First-principles data

We ran r2SCAN on the (10-12) surface of Sc7Ta8N16 (P-3m1) and found that its electron work function is 3.3 eV.
When the (01-12) surface of PtGaAl (R-3m) is calculated with r2SCAN, the electron work function is 4.2 eV.